{"compound": "LuLaO₃", "space_group": "Pnma, orthorhombic", "system": "Lu 4d core electrons, reference: lutetium, in space group 194", "method": "r²SCAN", "core-level binding energy shift [eV]": -1.84, "initial-state BE shift [eV]": -3.73, "core-level shift due to final-state effects [eV]": 1.89}
{"compound": "Ba₄As₂S", "space_group": "I-42d, tetragonal", "method": "r2SCAN+rVV10 and r2SCAN", "maximum thickness-shear electromechanical coupling coefficient k² [%]": 0.6, "thin-film piezo coefficient e31f (max.) [C/m²]": 0.29, "energy-harvesting figure of merit FOM_max [GPa]": 0.39}